- non-polar orthorhombic HfO$_2$ (space group Pbcn) doped with 3.12 cat.% Te, unstressed, disorder represented by a single Hf$_{31}$TeO$_{64}$ quasirandom cell: r2SCAN+rVV10 effective coordination number of Te 5.9, d$_{mean}$(Te), bond length 2.147 Å, effective coordination number of Hf 5.9, d$_{mean}$(Hf), bond length 2.082 Å, effective coordination number of O 2.9, d$_{mean}$(O), bond length 2.084 Å
- Te-alloyed anatase TiO$_2$ with 1 Te on the Ti sublattice per 8 formula units, stress-free, space group Cm: r2SCAN+rVV10 (remark: not checked against measurements) effective coordination number of Te 5, maximum tellurium offset with respect to its site in the ideal structure 0.13 Å, maximum oxygen offset with respect to its site in the ideal structure 0.33 Å
- antipolar o-Hf$_{0.5}$Zr$_{0.5}$O$_2$ (Pbca) with Te substituted at 12.5% of the cation sites, unstressed, disorder represented by a single Hf$_{14}$Zr$_{14}$Te$_4$O$_{64}$ quasirandom cell: r2SCAN+rVV10 effective coordination number of Te 4.7, d$_{mean}$(Te), bond length 2.086 Å, effective coordination number of Hf 6.9, d$_{mean}$(Hf), bond length 2.140 Å, effective coordination number of Zr 6.8, d$_{mean}$(Zr), bond length 2.153 Å
- anatase TiO2 with 2 Te for Ti in 8 formula units, one quasi-random cell, stress-free, space group P-1: r2SCAN+rVV10 (remark: not checked against measurements) effective coordination number of Te 3.8, maximum tellurium offset with respect to its site in the ideal structure 0.35 Å, maximum oxygen offset with respect to its site in the ideal structure 0.86 Å